First-principles data

Calculations on Sc$_{2}$Lu$_{3}$Ge$_{3}$ (P6$_{3}$/mcm) with PBEsol yield a B$_{0}$ of 87 GPa. Calculations on SiTeS (P2$_{1}$/c) with r2SCAN+rVV10 yield a B$_{0}$ of 14 GPa. With r2SCAN+rVV10, we obtain for Ba4Cu7Sn19 (I-43m) a B$_{0}$ of 51 GPa. With r²SCAN, we obtain for MoIn$_{6}$O$_{12}$ (R3) a B$_{0}$ of 151 GPa. With r2SCAN+rVV10, we obtain for Ga2Te5 (P4/mcc) a B$_{0}$ of 23 GPa. Calculations on wurtsalt ZrZnN$_{2}$ with r²SCAN yield a B$_{0}$ of 193 GPa. With r2SCAN+rVV10, we obtain for AsTeSe$_{4}$ (C2/m) a B$_{0}$ of 37 GPa. Calculations on TaSi$_{2}$P$_{4}$ (P-3m1) with r2SCAN+D4 yield a B$_{0}$ of 54 GPa. With r2SCAN+rVV10, we obtain for ScInTe3 (Cmc21) a B$_{0}$ of 27 GPa. With r²SCAN, we obtain for ScMnNi2 (P4/mmm) a B$_{0}$ of 127 GPa. With r²SCAN, we obtain for K<sub>6</sub>ZnGa<sub>4</sub>Ge<sub>17</sub>Si<sub>12</sub> (No. 216) a B$_{0}$ of 64 GPa. With PBEsol, we obtain for Cu$_{2}$MgSi$_{2}$ (I4/mmm) a B$_{0}$ of 109 GPa.